Computed values

A surface Ru atom (bonded to H and 9 Ru; level with the adsorbate-free surface's top heavy atom) beside intact adsorbed SiHMe3 on bare Ru(0001) (coverage 0.99 per nm²) was studied in r2SCAN+rVV10 (remark: at best metastable, as a reacted form is lower), where its bond length Ru-H equals 2.02 Å, its shortest bond length Ru-Ru equals 2.60 Å and its longest bond length Ru-Ru equals 2.73 Å.